First-principles data

Compound	Case	Functional	Remark	Smallest-magnitude principal value of the ⁶⁹Ga hyperfine tensor [MHz]	⁶⁹Ga A-tensor eigenvalue of intermediate magnitude [MHz]	Principal value of A(⁶⁹Ga) with the greatest magnitude [MHz]
wurtzite gallium mononitride	Li_Ga-Si_Ga associate, charge +1, spin 1, about C1 symmetry, nucleus: Ga with 4 N at 1.92 to 1.98 Å, 1.94 Å from the atom with the most spin	DFT-HSE06	the isotropic part lacks core polarization	-51.6	-52.9	-53.8